Calculated properties

Task: estimate the scalar-relativistic MP2 result for an isolated B⁰–Pb⁰ atom pair (lowest electronic state found, head-on collision, by centre-of-mass energy) (remark: not checked against measurements; lacks spin-orbit coupling, which matters here).
Answer: minimum approach distance at an energy of 1 eV 1.657 Å, minimum approach distance at an energy of 3 eV 1.557 Å, minimum approach distance at an energy of 10 eV 1.372 Å, minimum approach distance at an energy of 30 eV 1.143 Å and minimum approach distance at an energy of 100 eV 0.874 Å

Q: What does hybrid DFT (HSE06) give for an interstitial O atom in a stack of amorphous Al2O3 between two Mo(110) electrodes, with 6.2 excess O atoms per nm² (1.1 Å from the electrode's outer plane at interface 2, 8.9×10¹³ per cm²) (remark: one site in one model; only its sign was checked against measurements)?
A: The change in n-type Schottky barrier height, ΔSBH_n (positive with rising EWF) is 0.44 eV.

Q: What does DD-PBE0 on HSE06 geometries give for the B–O complex (B_Si–O_i) in 4H-SiC (P6_3mc) (4H polytype, charge 0, spin 1/2, on the hexagonal site of Si, about C1 symmetry, nucleus: C with 3 Si at 1.82 to 1.86 Å, with the most spin)?
A: The carbon-13 contact hyperfine coupling is 81.2 MHz, the anisotropic ¹³C HFC A_aniso (A∥ = A_iso + 2A_aniso) is 61.9 MHz and the net unpaired spin inside the atomic Voronoi polyhedron is 0.658 electrons.

Q: What does DFT (r2SCAN) give for a Ga atom (bonded to 4 O; 2.57 Å from the defect) at interstitial H (charge -1; as a hydroxyl; nearest metals Ga at 2.6 Å, Zn at 2.6 Å, Zn at 2.7 Å, In at 3.0 Å and Ga at 3.2 Å) in amorphous InGaZnO4 (remark: such values missed their lab check; a learned potential made the glass; it may ionize in a larger cell; metals trap two of the electrons, and in HSE06 such forms are almost never as stable as charge +1; includes a lasting rearrangement of the glass)?
A: The ⁷¹Ga C_Q is -14.9 MHz and the η (EFG) is 0.69.

Task: estimate the transition-state theory on r2SCAN+rVV10 result for HfCl4 adsorbed on a full inhibitor layer of tris(dimethylamino)(methyl)silane (bound by SiMe(NMe2)3 → SiC5H15N2* + C2H6N*; 1.3 per nm²), less one molecule per cell, on bare W(110) (1.48 nm² cell, gas at 10 Pa) (remark: not checked against measurements; with estimated vibrations).
Answer: log10 θeq of the intact molecule at 250 °C, neglecting reactions 0.0

Q: What does scalar-relativistic Hartree-Fock give for an isolated C⁰–Al⁰ atom pair (lowest electronic state found, relative to the separate atoms) (remark: not checked against measurements)?
A: The energy relative to the separated atoms at R = 1.3 Å is 5.940 eV, the energy relative to the separated atoms at R = 1.4 Å is 2.789 eV, the energy relative to the separated atoms at R = 1.5 Å is 0.464 eV and the energy relative to the separated atoms at R = 1.6 Å is -1.033 eV.

Q: What does hybrid DFT (HSE06) give for a Cu dopant on a Ti site in anatase TiO2 (I4_1/amd) (charge -1, spin 1, about D2d symmetry, nucleus: Ti with 6 O at 1.90 to 2.01 Å, 3.01 Å from the atom with the most spin, mean of 4 alike)?
A: The net unpaired spin inside the atomic Voronoi polyhedron is -0.004 electrons, the l = 0 projected spin population in the atom's PAW sphere is -0.001 electrons and the Nd↑ − Nd↓ in the atom's PAW sphere is -0.005 electrons.

Task: estimate the DFT (r2SCAN) result for a Zn atom (bonded to 4 O; 3.24 Å from the defect) at an O vacancy (charge +2; the missing O was bonded to 1 In and 3 Zn; nearest metals Zn at 1.9 Å, In at 2.1 Å, Zn at 2.2 Å, Zn at 3.1 Å and Zn at 3.2 Å) in amorphous indium zinc oxide with an atomic In:Zn ratio of 1:1 (remark: such values missed their lab check; a learned potential made the glass).
Answer: ⁶⁷Zn NMR quadrupolar coupling parameter C_Q 24.4 MHz and η (EFG) 0.53